DFT results

## Mg$_2$Zn$_3$SeS$_4$ (I-4m2), V$_{\mathrm{Se}}$ center
r²SCAN with HSE06 band edges results
remark: further charges may be stable
zero-phonon line for electron capture in charge state +2: 1.77 eV
lattice reorganization energy λ (e⁻ capture, initial q = +2): 1.20 eV
avg. phonon energy (e⁻ capture at q = +2): 17 meV
lower-bound Huang-Rhys factor for capture of an electron by the defect with charge +2: 68.7
classical nonradiative multiphonon (NMP) barrier for electron capture in charge state +2: 0.07 eV

## BaZn$_2$(PO$_4$)$_2$ (P2$_1$/c), Zn$_{\mathrm{Ba}}$ center
r²SCAN with HSE06 band edges results
ZPL energy for hole capture by the -2 charge state: 4.58 eV
relaxation energy for hole capture in charge state -2: 1.86 eV
peak emission energy E$_{em}$ for hole capture at charge -2 (if radiative): 2.72 eV
full width at half maximum of the emission band at 300 K for hole capture at charge -2: 0.80 eV

## Na$_6$MgS$_4$ (P6$_3$mc), Na$_{\mathrm{Mg}}$ center
r²SCAN with HSE06 band edges results
transition level ε(-1/0) measured from the VBM: 1.13 eV
transition level ε(-1/0) measured down from the CBM: 2.43 eV

## minyulite (KAl$_2$(PO$_4$)$_2$(OH)·4H$_2$O)
r²SCAN+rVV10 results
minimum hydrogen–oxygen bond distance d$_{min}$: 0.96 Å
minimum phosphorus–oxygen bond distance d$_{min}$: 1.53 Å
minimum aluminum–oxygen bond distance d$_{min}$: 1.82 Å
minimum potassium–oxygen bond distance d$_{min}$: 2.76 Å

## NaHf2(AsO4)3 (R-3c), N on O's site, site 36f at 0.01 0.19 0.19, in the growth that favours it most
r²SCAN with HSE06 band edges results
formation energy (charge +1, Fermi level at VBM): 2.40 eV
formation energy (charge 0, Fermi level at VBM): 3.96 eV
formation energy (charge -1, Fermi level at VBM): 6.59 eV

## BaSrAg$_2$Te$_2$F$_2$ (P4mm), V$_{\mathrm{F}}$ center
DD-RSH-CAM results
transition level ε(0/+1) measured from the VBM: 1.81 eV
transition level ε(0/+1) measured down from the CBM: 1.05 eV
transition level ε(-1/0) measured from the VBM: 2.80 eV
transition level ε(-1/0) measured down from the CBM: 0.06 eV

## elpasolite Cs$_2$NaErCl$_6$, H$_{\mathrm{i}}$ center, at the allowed chemical potentials that minimize its formation energy
r²SCAN+rVV10 with HSE06 band edges results
formation energy (charge +1, Fermi level at VBM): -0.89 eV
formation energy (charge 0, Fermi level at VBM): 3.17 eV
formation energy (charge -1, Fermi level at VBM): 6.63 eV

## beta-Ca$_3$Al$_2$N$_4$, V$_{\mathrm{Al}}^{0}$ center, Al-rich conditions
DFT-r2SCAN results
defect formation energy: 7.2 eV

## In$_{0.75}$Ga$_{6.25}$Te$_{10}$ (R32), random-alloy phase
DFT-HSE06 results
E$_c$(k ≈ (0, 0.6, 0.48)) − E$_{VBM}$: 1.66 eV
energy gap to the conduction band edge at the Γ point: 2.02 eV

## Ba$_6$AuAs$_2$ (C2/m)
r²SCAN+rVV10 results
bulk layer spacing d: 7.62 Å
shortest interlayer contact distance d$_{min}$: 4.72 Å

## SmHIBr (R3m)
DFT-HSE06 results
remark: 4f levels left out
theoretical E$_g$ (monolayer): 4.42 eV

## CsLiHgS$_2$ (Cmme), V$_{\mathrm{Li}}$ center, at the allowed chemical potentials that minimize its formation energy
r²SCAN+rVV10 with HSE06 band edges results
remark: further charges may be stable
formation energy with the Fermi level at midgap: 0.62 eV

## Rb$_2$ZnBr$_4$ (rubidium zinc bromide) (Pnma), (010) facet, Br-terminated, with Rb$_2$ZnBr$_2$ beneath, from the bulk band edges
r²SCAN+rVV10 results
ionisation energy: 6.9 eV

## laurionite-type lead iodide hydroxide, Cl$_{\mathrm{O}}$ center, Δμ from equilibrium with the host's decomposition products
r²SCAN with HSE06 band edges results
formation energy (charge +1, Fermi level at VBM): 0.50 eV
formation energy (charge 0, Fermi level at VBM): 3.18 eV
formation energy (charge -1, Fermi level at VBM): 4.75 eV

## Sc4InAl3 (Pmma), (100) surface, ending in Sc2Al2 over Sc2InAl
DFT-r2SCAN results
WF: 4.0 eV

## monoclinic ZrO2 (P21/c), Bi on Zr's site, in the growth that favours it most
r²SCAN with HSE06 band edges results
remark: further charges may be stable
formation energy (charge +1, Fermi level at VBM): -0.57 eV
formation energy (charge 0, Fermi level at VBM): 1.44 eV
formation energy (charge -1, Fermi level at VBM): 3.38 eV